r2SCAN+rVV10 predicts that a free-standing (112) slab of tetragonal (P42/nmc) ZrO2 with 3 cation layers (indexed on a 3.6 × 3.6 × 5.2 Å cell, bare, held to its symmetry) (remark: not checked against measurements; keeps its phase only while its symmetry is held) has a surface stress along the 5.08 Å cell edge (tensile positive) of -3.01 N/m, a surface stress perpendicular to the 5.08 Å cell edge (tensile positive) of 4.26 N/m and a magnitude of the surface shear stress along the 5.08 Å cell edge of 0.02 N/m.